| Compound | Case | Functional | Remark | Result |
|---|---|---|---|---|
| the reaction CN* → C* + N* on Mo(321) precovered with 9.0 C per nm² | 1.11 nm² cell | RPBE//rev-vdW-DF2 | the surface itself rearranges; the search may have missed a lower arrangement of the layer; may include a further rebuilding of the surface | activation barrier from the adsorbed reactant 1.48 eV; reverse activation barrier from the separately adsorbed products 2.14 eV; energy of the transition state less that on the clean surface, both relative to the gas 0.99 eV |
| Ta(CO)$_3$* dissociation into Ta(CO)$_2$* + CO* on the nitrogen-terminated (10$\bar{1}$1) surface of ε-TaN | - | rev-vdW-DF2 | this method missed its lab check | activation barrier from the adsorbed reactant 0.35 eV |
| reaction Ru(dmbd)(CO)3* → Ru(dmbd)(CO)2* + CO* on Al-terminated RuAl(100) precovered with 22.3 Ru per nm² | 1.61 nm² cell, dmbd: 2,3-dimethylbutadiene | optB88-vdW//rev-vdW-DF2 | the same calculation in rev-vdW-DF2 missed its lab check on clean surfaces' barriers; an adsorbed state may be short-lived; it may split as it lands; the search may have missed a lower arrangement of the layer | activation barrier from the adsorbed reactant 0.17 eV |
| the reaction AlH(CH3)2Cl* → AlH(CH3)2* + Cl* on Al-terminated NiAl(100) | - | r²SCAN+rVV10//rev-vdW-DF2 | the same calculation in rev-vdW-DF2 missed its lab check; a bond is so stretched that an adsorbate may be little more than its pieces | activation barrier from the adsorbed reactant 0.09 eV |
| the reaction CH* → C* + H* on Al-terminated D023-ZrAl3(110) | - | RPBE//rev-vdW-DF2 | the surface itself rearranges | activation barrier from the adsorbed reactant 1.75 eV |
| surface reaction CH$_3$NH$_2$_ads → CH$_2$NH$_2$_ads + H_ads on tetragonal MoSi$_2$(110) terminated by both Mo and Si atoms | - | rev-vdW-DF2 | this method missed its lab check | activation barrier from the adsorbed reactant 1.44 eV; energy of the transition state relative to the gas-phase reactant 0.07 eV |
| TaCl$_5$* → TaCl$_4$* + Cl* on Ta-precovered, Al-terminated Al$_3$Ta(110) (17.9 Ta/nm²) | surface cell area 1.4 nm² | optB88-vdW//rev-vdW-DF2 | the same calculation in rev-vdW-DF2 missed its lab check on clean surfaces' barriers; an adsorbed state may be short-lived; it may split as it lands; further bonds break past the saddle | activation barrier from the adsorbed reactant 0.02 eV |
| reaction Al(acac)(CH3)* → Al(CH3)* + acac* on Al/Cu-terminated η2-CuAl(001) (axes b < c < a) | acac: acetylacetonate | RPBE//rev-vdW-DF2 | - | activation barrier from the adsorbed reactant 1.30 eV |
| reaction Si2Cl6* → 2 SiCl3* on Ni-terminated δ-Ni2Si(100) (axes b < a < c) precovered with 13.4 Si per nm² | surface cell area 1.05 nm² | optB88-vdW//rev-vdW-DF2 | the same calculation in rev-vdW-DF2 missed its lab check on clean surfaces' barriers; a lower path, on which other bonds change too, may exist; only an estimate, as no saddle converged | activation barrier from the adsorbed reactant 0.76 eV; energy of the transition state relative to the gas-phase reactant -0.01 eV |
| reaction Co(iPr-amd)2* → Co(iPr-amd)* + iPr-amd* on Si-terminated CoSi2(111) precovered with 6.1 Co per nm² | 1.49 nm² cell, iPr-amd: N,N'-diisopropylacetamidinate | optB88-vdW//rev-vdW-DF2 | the same calculation in rev-vdW-DF2 missed its lab check on clean surfaces' barriers; the program warned about an electronic state; DFT didn't follow the whole path | activation barrier from the adsorbed reactant 0.50 eV |
| elementary step CNH$_2$* → NH$_2$* + C* on Ni$_2$Al$_3$(10$\bar{1}$1) with Al termination | - | r²SCAN+rVV10//rev-vdW-DF2 | the same calculation in rev-vdW-DF2 missed its lab check | activation barrier from the adsorbed reactant 0.67 eV |
| HCO(a) → CH(a) + O(a) on the Ir(100) facet | - | rev-vdW-DF2 | this method missed its lab check | activation barrier from the adsorbed reactant 0.64 eV |
| Cl loss from adsorbed AlCl3 to give AlCl2* and Cl* on the Al/Sc termination of Al3Sc(111) in the presence of preadsorbed Sc (10.3 atoms nm⁻²) | slab cell with a surface area of 1.16 nm² | optB88-vdW//rev-vdW-DF2 | the same calculation in rev-vdW-DF2 missed its lab check on clean surfaces' barriers; the program warned about an electronic state; an adsorbed state may be short-lived; it may split as it lands; the surface itself rearranges | activation barrier from the adsorbed reactant 0.17 eV |
| SiH$_3$SiH$_2$* → SiH$_3$* + SiH$_2$* on Si/Ti-terminated Ti$_5$Si$_3$(0001) | - | rev-vdW-DF2 | this method missed its lab check; the program warned about an electronic state; an earlier saddle may be higher | activation barrier from the adsorbed reactant 0.58 eV |
| cleavage of CH$_3$NC(CH$_2$)NCH$_3$* into CH$_3$NC(CH$_2$)NCH$_2$* and H* on the Al/Cu-terminated (101) surface of θ-phase CuAl$_2$ | - | r²SCAN+rVV10//rev-vdW-DF2 | the same calculation in rev-vdW-DF2 missed its lab check | activation barrier from the adsorbed reactant 1.03 eV |
| CH$_2$CH* → C$_2$H$_2$* + H* on Si-terminated HfSi(210) (b < c < a) | - | RPBE//rev-vdW-DF2 | - | activation barrier from the adsorbed reactant 1.15 eV |